Simulation summary

[ωB97M-V//ωB97X-D3(BJ)] the gas-phase dissociative ionization e⁻ + Mo(iPrCp)H → MoH⁺ + iPrCp + 2 e⁻ (remark: not checked against measurements; a ground state's spin is unsure): thermochemical reaction threshold ΔE(0 K) = 10.60 eV
[PBE0-D3(BJ)//ωB97X-D3(BJ)] the gas-phase dissociative electron attachment e⁻ + RuCpMe(CO)2 → RuMe(CO)2 + Cp⁻ (remark: not checked against measurements): thermochemical reaction threshold ΔE(0 K) = 2.37 eV
[PBE0-D3(BJ)//ωB97X-D3(BJ)] polar dissociation of an isolated CdCl2 molecule to CdCl⁺ and Cl⁻ by electron impact (remark: not checked against measurements): thermochemical reaction threshold ΔE(0 K) = 8.98 eV
[r2SCAN-D4//ωB97X-D3(BJ)] gas-phase ion-pair formation e⁻ + PHMe2 → PHMe⁺ + CH3⁻ + e⁻ (remark: not checked against measurements): thermochemical reaction threshold ΔE(0 K) = 11.81 eV
[ωB97M-V//ωB97X-D3(BJ)] gas-phase dissociative ionization e⁻ + SiHMeCl → SiHCl⁺ + CH3 + 2 e⁻ (remark: not checked against measurements): thermochemical reaction threshold ΔE(0 K) = 11.48 eV
[ωB97M-V//ωB97X-D3(BJ)] the gas-phase dissociative ionization e⁻ + CH2=NH → CH2 + NH⁺ + 2 e⁻, parent molecule: methanimine (remark: a ground state's spin is unsure): thermochemical reaction threshold ΔE(0 K) = 20.18 eV
[PBE0-D3(BJ)//ωB97X-D3(BJ)] gas-phase dipolar dissociation e⁻ + TiCl4(AsH3) → TiCl4⁻ + AsH3⁺ + e⁻ (remark: not checked against measurements): thermochemical reaction threshold ΔE(0 K) = 6.98 eV
[ωB97M-V//ωB97X-D3(BJ)] gas-phase dissociative electron attachment e⁻ + PMe2(NHtBu) → PMe(NHtBu)⁻ + CH3 (remark: not checked against measurements): thermochemical reaction threshold ΔE(0 K) = 2.50 eV
[CCSD(T)//ωB97X-D3(BJ)] the gas-phase dissociative electron attachment e⁻ + GeMeF → GeMe + F⁻ (remark: not checked against measurements): thermochemical reaction threshold ΔE(0 K) = 2.12 eV
[B2GP-PLYP-D3(BJ)//ωB97X-D3(BJ)] gas-phase dissociative electron attachment e⁻ + InHMe → InMe⁻ + H (remark: not checked against measurements): thermochemical reaction threshold ΔE(0 K) = 1.14 eV
[CCSD(T)//ωB97X-D3(BJ)] gas-phase EI fragmentation pathway CH2Br + e⁻ → CH2 + Br⁺ + 2e⁻ (remark: not checked against measurements): thermochemical reaction threshold ΔE(0 K) = 15.01 eV
[B2GP-PLYP-D3(BJ)//ωB97X-D3(BJ)] gas-phase EI fragmentation pathway C6F12O + e⁻ → CF3CFC(O)CF(CF3)2 + F⁺ + 2e⁻, parent molecule: perfluoro(2-methyl-3-pentanone) (remark: this method's mean absolute error is over its lab check's limit): thermochemical reaction threshold ΔE(0 K) = 21.87 eV
[PBE0-D3(BJ)//ωB97X-D3(BJ)] gas-phase EI fragmentation pathway MoF2Cl2 + e⁻ → MoF2Cl + Cl⁺ + 2e⁻ (remark: not checked against measurements): thermochemical reaction threshold ΔE(0 K) = 16.33 eV
[PBE0-D3(BJ)//ωB97X-D3(BJ)] BiH(g) + e⁻ → Bi(g) + H⁻(g) (remark: not checked against measurements): thermochemical reaction threshold ΔE(0 K) = 1.60 eV
[r2SCAN-D4//ωB97X-D3(BJ)] the gas-phase dissociative ionization e⁻ + In(SiH3)2 → In(SiH3) + SiH3⁺ + 2 e⁻ (remark: not checked against measurements): thermochemical reaction threshold ΔE(0 K) = 9.64 eV
[ωB97M-V//ωB97X-D3(BJ)] the gas-phase dissociative ionization e⁻ + InF3(py) → InF3⁺ + pyridine + 2 e⁻, py: pyridine (remark: not checked against measurements): thermochemical reaction threshold ΔE(0 K) = 14.53 eV
[r2SCAN-D4//ωB97X-D3(BJ)] reaction AlFCl2(g) + e⁻ → AlCl2⁺(g) + F(g) + 2e⁻ (remark: not checked against measurements): thermochemical reaction threshold ΔE(0 K) = 14.42 eV
[PBE0-D3(BJ)//ωB97X-D3(BJ)] gas-phase dissociative ionization e⁻ + SiCpCl3 → SiCl3⁺ + Cp + 2 e⁻ (remark: not checked against measurements): thermochemical reaction threshold ΔE(0 K) = 11.01 eV
[PBE0-D3(BJ)//ωB97X-D3(BJ)] reaction ClO2(g) + e⁻ → ClO⁺(g) + O(g) + 2e⁻ (remark: not checked against measurements): thermochemical reaction threshold ΔE(0 K) = 13.36 eV
[PBE0-D3(BJ)//ωB97X-D3(BJ)] dissociative electron attachment to gas-phase SnHCl2 yielding SnHCl⁻ + Cl (remark: not checked against measurements): thermochemical reaction threshold ΔE(0 K) = 1.07 eV
[B2GP-PLYP-D3(BJ)//ωB97X-D3(BJ)] the gas-phase dissociative electron attachment e⁻ + Cu(acac)(SMe2) → Cu(SMe2) + acac⁻, acac: acetylacetonato (remark: not checked against measurements): thermochemical reaction threshold ΔE(0 K) = 1.56 eV
[r2SCAN-D4//ωB97X-D3(BJ)] the gas-phase dissociative electron attachment e⁻ + GeF2(OH) → GeF(OH)⁻ + F (remark: not checked against measurements): thermochemical reaction threshold ΔE(0 K) = 2.64 eV
[ωB97M-V//ωB97X-D3(BJ)] gas-phase dissociative ionization e⁻ + PtMe(cod) → PtMe⁺ + cod + 2 e⁻, cod: 1,5-cyclooctadiene (remark: not checked against measurements; far from the other functionals; spin-contaminated; lacks the spin-orbit correction): thermochemical reaction threshold ΔE(0 K) = 10.93 eV
[ωB97M-V//ωB97X-D3(BJ)] O⁻ production by DEA to gas-phase ZrOF with ZrF as the neutral fragment (remark: not checked against measurements; a ground state's spin is unsure): thermochemical reaction threshold ΔE(0 K) = 6.05 eV